Formula, Symmetry, Theory, Mean distance from the P site to its 4 nearest neighbours [Å]
In2GaAlP4 (indium gallium aluminum phosphide), "Cm, monoclinic", DFT (r2SCAN), 2.465